Simulation summary

Calculations on Zr₁₂Co₆In (space group Im3̄) with r²SCAN yield an electrons per atom (filled shells, In 5p) of 2.7 and a band centre from the Fermi level (filled shells, In 5p) of -2.24 eV.
Calculations on LaYPt₂Si₂ (space group P3̄m1) with r²SCAN yield an electrons per atom (filled shells, Pt 5d) of 8.9, a band centre from the Fermi level (filled shells, Pt 5d) of -3.82 eV, an electrons per atom (filled shells, Si 3p) of 3.0 and a band centre from the Fermi level (filled shells, Si 3p) of -2.93 eV.
With r²SCAN+rVV10, we obtain for Bi₂SnTe₄ (space group R3̄m) an electrons per atom (filled shells, Te 5s) of 1.8, a band centre from the valence band top (filled shells, Te 5s) of -10.99 eV, an electrons per atom (filled shells, Te 5p) of 4.3 and a band centre from the valence band top (filled shells, Te 5p) of -2.49 eV.
With r²SCAN, we obtain for ZnGa₃Al₁₂ (space group P4/mmm) an electrons per atom (filled shells, Zn 3d) of 9.9, a band centre from the Fermi level (filled shells, Zn 3d) of -7.97 eV, an electrons per atom (filled shells, Ga 4s) of 1.1, a band centre from the Fermi level (filled shells, Ga 4s) of -5.99 eV, an electrons per atom (filled shells, Ga 4p) of 2.2 and a band centre from the Fermi level (filled shells, Ga 4p) of -4.43 eV.
Calculations on Hg2WBr8 (space group P-1) with r²SCAN+rVV10 yield an electrons per atom (filled shells, Hg 5d) of 10, a band centre from the valence band top (filled shells, Hg 5d) of -6.54 eV, an electrons per atom (filled shells, W 5d) of 4.6, an electrons per atom (filled shells, Br 4p) of 5.3 and a band centre from the valence band top (filled shells, Br 4p) of -3.02 eV.
With r²SCAN, we obtain for Y₃Pt₄Ge₆ (space group P2₁/m) an electrons per atom (filled shells, Y 4d) of 2.1, a band centre from the Fermi level (filled shells, Y 4d) of -2.89 eV, an electrons per atom (filled shells, Pt 5d) of 8.9, a band centre from the Fermi level (filled shells, Pt 5d) of -4.39 eV, an electrons per atom (filled shells, Ge 4s) of 1.4 and a band centre from the Fermi level (filled shells, Ge 4s) of -9.28 eV.
Calculations on Ba₂SeF₂ (space group I4/mmm) with r²SCAN+rVV10 yield an electrons per atom (filled shells, Ba 5p) of 5.9, a band centre from the valence band top (filled shells, Ba 5p) of -12.04 eV, an electrons per atom (filled shells, Se 4p) of 5.4, a band centre from the valence band top (filled shells, Se 4p) of -0.80 eV, an electrons per atom (filled shells, F 2p) of 5.7 and a band centre from the valence band top (filled shells, F 2p) of -4.66 eV.
Calculations on BaLa₂In₂O₇ (space group P4₂/mnm) with r²SCAN yield an electrons per atom (filled shells, In 5s) of 0.5, a band centre from the valence band top (filled shells, In 5s) of -4.91 eV, an electrons per atom (filled shells, In 5p) of 0.7, a band centre from the valence band top (filled shells, In 5p) of -2.89 eV, an electrons per atom (filled shells, O 2p) of 4.9 and a band centre from the valence band top (filled shells, O 2p) of -1.59 eV.